First-principles data

At the r²SCAN level, Ti5MoAl2C4 (titanium molybdenum aluminum carbide) (space group P-3m1, #164) shows a ΔHf of -0.8 eV atom⁻¹. According to HSE, LuGa2N3 (lutetium gallium nitride) (space group Imm2, #44) has a ΔHf of -0.8 eV atom⁻¹. At the vdW-DF-C09 level, ScZr3Sn2 intermetallic (space group P-4m2, #115) (remark: doubtful: it includes the strain energy of another functional's geometry) shows a ΔHf of -0.5 eV atom⁻¹. According to r2SCAN+D3(BJ)-ATM, VTa4NbC6 (vanadium tantalum niobium carbide) (space group P-3m1, #164) has a ΔHf of -0.7 eV atom⁻¹. According to r2SCAN+rVV10, Ru4PtAl5 (space group P4/mmm) has a ΔHf of -0.8 eV atom⁻¹. At the MS2 level, BaAuGe2 (barium gold germanide) (space group R-3m, #166) shows a ΔHf of -0.5 eV atom⁻¹. At the GGA-PBEsol level, Sc5Ni3 intermetallic (space group P4/mmm, #123) shows a ΔHf of -0.3 eV atom⁻¹. At the HSE level, GaB3As3Bi (space group P3m1, #156) shows a ΔHf of 0.2 eV atom⁻¹. At the HSE level, Al3NPSb (space group P3m1, #156) (remark: doubtful: it includes the strain energy of another functional's geometry) shows a ΔHf of -0.3 eV atom⁻¹. According to BEEF-vdW, HfScSi (hafnium scandium silicide) (space group Ima2, #46) has a ΔHf of -0.6 eV atom⁻¹. At the MACE-MPA-0+D3(BJ) (machine-learned potential) level, Sr3SiO5 (space group P-43m) shows a ΔHf of -3.2 eV atom⁻¹. According to PET-OMat-S (machine-learned potential), Sc2ZrTe4 (scandium zirconium telluride) (space group Cmmm, #65) has a ΔHf of -1.1 eV atom⁻¹. According to LDA, CdHgZn2Te4 (cadmium mercury zinc telluride) (space group Cm, #8) has a ΔHf of -0.3 eV atom⁻¹. According to r2SCAN+SOC, Nb3Mo3SnGe (space group R3) has a ΔHf of -0.2 eV atom⁻¹. At the r²SCAN level, Pt4Sn (space group I4/m) shows a ΔHf of -0.2 eV atom⁻¹. According to optB88-vdW, HfZrSnTe6 (hafnium zirconium tin telluride) (space group P312, #149) has a ΔHf of -0.7 eV atom⁻¹. According to r2SCAN+SOC, K4PdPtH4 (potassium palladium platinum hydride) (space group Cmmm, #65) has a ΔHf of -0.3 eV atom⁻¹. According to r2SCAN-L, TiCu2Al (space group Fm-3m) has a ΔHf of -0.3 eV atom⁻¹. According to PET-MAD-S 1.6 (machine-learned potential), AgZn4 intermetallic (space group C2/m, #12) has a ΔHf of 0.0 eV atom⁻¹. At the MS2 level, MgPt6Al intermetallic (space group P4/mmm, #123) shows a ΔHf of -0.7 eV atom⁻¹. According to GGA-PBEsol, Ni6Cu2C (nickel copper carbide) (space group Fm-3m, #225) has a ΔHf of 0.0 eV atom⁻¹. At the r²SCAN level, ZrV2O4 (space group Imma) shows a ΔHf of -2.9 eV atom⁻¹. According to LDA, PbSnGe3Si3 (space group Pm, #6) has a ΔHf of 0.2 eV atom⁻¹. According to r2SCAN-L, Zr2AlN3 (zirconium aluminum nitride) (space group Immm, #71) has a ΔHf of -1.5 eV atom⁻¹. At the LAK level, Ti2V2Ir intermetallic (space group I4/mmm, #139) shows a ΔHf of -0.5 eV atom⁻¹. According to MACE-MPA-0 (machine-learned potential), YScIn2N4 (yttrium scandium indium nitride) (space group C2/m, #12) has a ΔHf of -0.8 eV atom⁻¹. According to GGA-PBEsol, Zn2Ge2PAs3 (space group C2, #5) has a ΔHf of -0.1 eV atom⁻¹. According to r2SCAN+D3(BJ)-ATM+SOC, TiHf2Se4Te2 (space group P3m1, #156) has a ΔHf of -1.3 eV atom⁻¹. At the GGA-PBEsol level, TiRb2Cl4Br2 (space group I4/mmm, #139) shows a ΔHf of -1.8 eV atom⁻¹. According to N12, TaCs3SeTe3 (space group R3m, #160) (remark: doubtful: it includes the strain energy of another functional's geometry) has a ΔHf of -0.8 eV atom⁻¹. At the r²SCAN level, Al5Ga2P4Sb3 (space group R3m, #160) shows a ΔHf of -0.4 eV atom⁻¹. According to PET-MAD-S 1.6 (machine-learned potential), MoNbCSn (space group P-3m1) has a ΔHf of -0.3 eV atom⁻¹.